Computed values

crystal  symmetry  case  method  surface energy [J/m^2]
KBaPSe4  Pnma  (010) surface  r²SCAN+rVV10  0.33
orthorhombic Ti2NbSn(1 1 0) surface  Cmcm  -  PBEsol  1.70